Simulation summary

Q: What does PBEsol give for Ga substituting for Sn in SnC [I-4m2] (under -1.5% of biaxial strain in the (001) plane, 1 in 16) (remark: doubtful)?
A: The average distance from the dopant site to its 4 nearest neighbors is 2.059 Å.

Task: estimate the PBE result for gallium replacing cadmium (site 3 of 3) in Cd$_3$ZnS$_2$Se$_2$ [Pm] (substituted fraction x = 1/12) (remark: doubtful).
Answer: average distance from the dopant site to its 4 nearest neighbors 2.502 Å

Task: estimate the PBEsol result for tellurium replacing chlorine in Pt$_2$NCl [P$\bar{4}$m2] (substituted fraction x = 1/8) (remark: doubtful).
Answer: average distance from the dopant site to its 4 nearest neighbors 2.528 Å

Q: What does PBEsol give for antimony replacing cadmium (site 1 of 2) in magnesium cadmium mercury telluride Mg$_2$Cd$_2$HgTe$_5$ [R3m] (25% Sb doping)?
A: The average distance from the dopant site to its 4 nearest neighbors is 3.066 Å and the change in average atomic volume is 0.035 %.

Task: estimate the PBEsol result for Ga substituting for Si (next to 4 Si) in GeSi3 [R3m] (under +1% of biaxial strain in the (0001) plane ({111} on the underlying cubic axes), 2.08% Ga) (remark: doubtful).
Answer: average distance from the dopant site to its 4 nearest neighbors 2.398 Å

Task: estimate the PBE result for Si substituting for Al in Ga3AlAs4 [Amm2] (1 in 4).
Answer: average distance from the dopant site to its 4 nearest neighbors 2.439 Å and change in average atomic volume 0.561 %

Q: What does PBEsol give for gallium replacing silicon (site 2 of 5) in SnSi$_5$C$_6$ [P3m1] (substituted fraction x = 1/20) (remark: doubtful)?
A: The average distance from the dopant site to its 4 nearest neighbors is 2.033 Å.

Q: What does PBE+D3(BJ) give for lead replacing gallium in indium gallium telluride InGaTe$_2$ [P$\bar{6}$m2] (25% Pb doping)?
A: The average distance from the dopant site to its 4 nearest neighbors is 3.052 Å and the change in average atomic volume is 0.639 %.

Q: What does PBE give for silicon replacing gallium in CuGaPCl [I2$_1$2$_1$2$_1$] (12.5% Si doping)?
A: The average distance from the dopant site to its 4 nearest neighbors is 2.181 Å and the change in average atomic volume is 4.619 %.

Q: What does PBEsol give for Ag substituting for Hf in TiHf2O6 [C222] (12.5% Ag)?
A: The average distance from the dopant site to its 4 nearest neighbors is 1.923 Å and the change in average atomic volume is -7.192 %.

Task: estimate the PBEsol result for Cl substituting for O (next to 1 Al, 1 Cu and 2 In) in Cu2InAlO4 [C2/m] (25% Cl).
Answer: average distance from the dopant site to its 4 nearest neighbors 2.641 Å and change in average atomic volume 19.95 %

Task: estimate the PBEsol result for mercury replacing lithium (site 1 of 2) in Li$_2$H$_2$SeO$_5$ [P2$_1$] (25% Hg doping).
Answer: average distance from the dopant site to its 4 nearest neighbors 2.584 Å and change in average atomic volume 4.685 %

Q: What does PBEsol give for bismuth replacing hafnium in HfSiO$_4$ (hafnium silicate) [F$\bar{4}$3m] (substituted fraction x = 1/4)?
A: The average distance from the dopant site to its 4 nearest neighbors is 2.115 Å and the change in average atomic volume is -6.308 %.

Q: What does PBE give for antimony replacing niobium in NbC (niobium carbide) [F$\bar{4}$3m] (substituted fraction x = 1/16) (remark: doubtful)?
A: The average distance from the dopant site to its 4 nearest neighbors is 2.164 Å.

Task: estimate the PBE+D3(BJ) result for antimony replacing beryllium in BeBr$_2$ (beryllium bromide) [C2/c] (substituted fraction x = 1/10).
Answer: average distance from the dopant site to its 4 nearest neighbors 2.834 Å and change in average atomic volume 8.620 %

Task: estimate the PBEsol result for gallium replacing silicon (site 5 of 5) in SnGeSi$_{14}$ [P$\bar{4}$2m] (substituted fraction x = 1/28) (remark: doubtful).
Answer: average distance from the dopant site to its 4 nearest neighbors 2.431 Å